First-principles data

With r2SCAN ΔSCF on r2SCAN+rVV10 geometries, we obtain for a C atom (bonded to O and Mo, and to O and 2 Cu of the surface) of intact adsorbed Mo(CO)6 on pristine Cu2O (111) facet (areal coverage of 0.81 per square nanometer) (remark: not checked against measurements; another termination may be more stable; the surface is metastable, as it has a lower form; partly dissociated, with a bond stretched by over 18%; includes a rearrangement of the slab; a bond of the surface opens; less sure, as electrons probably drifted into a level that the hole pulls down) a core-level C 1s binding-energy shift relative to C bonded to O and Mo in gaseous hexacarbonylmolybdenum of -1.16 eV and a final-state (screening) part of the C 1s shift (relative to C bonded to O and Mo in gaseous hexacarbonylmolybdenum) of -2.34 eV. Calculations on a C atom (bonded to 3 H and Al; one of 2 alike) of intact adsorbed AlMe2(OiPr) on monoclinic HfO2 (-111) surface after fluorination (18.3 × 10¹⁴ F atoms/cm²) (areal coverage of 0.76 per square nanometer) with HSE06 ΔSCF on r2SCAN+rVV10 geometries (remark: not checked against measurements; the surface is metastable, as it has a lower form; a bond of the surface opens) yield a C 1s core-level shift with respect to C bound to 3 H and Al in gaseous dimethylaluminum isopropoxide of -0.07 eV. Calculations on a C atom (in a molecule with no bond to the surface; bonded to 3 H and N; one of 6 alike) of intact adsorbed HfCp(NMe2)3 on α-cristobalite SiO2(101) slab terminated by 2.4 Me3SiO and 2.4 OH groups per nm² of surface (areal coverage of 0.61 per square nanometer) with HSE06 ΔSCF on r2SCAN+rVV10 geometries (remark: not checked against measurements; one of several forms of this termination) yield a carbon 1s binding energy relative to that of C bonded to 3 H and one N in cyclopentadienyl tris(dimethylamino)hafnium vapour of -0.74 eV. With PBEsol ΔSCF on HSE06 geometries, we obtain for a C atom (bonded to 3 Si at 1.79 to 1.80 Å; 2.4 Å from the defect's centre; 1.0 Å into the 4H-SiC from the interface at the Si face (0001) of 4H-SiC) at a Si vacancy with added 2 H (charge -1; spin moment 1 μB; 3.4 Å into the 4H-SiC from the interface at the Si face (0001) of 4H-SiC) in a stack of SiO2 on the polar faces of 4H-SiC (remark: atoms' shifts narrowly missed their lab check; one small model of the interface; the mean of any spin-split line) a C 1s chemical shift relative to the same atom in the absence of the defect of -1.98 eV.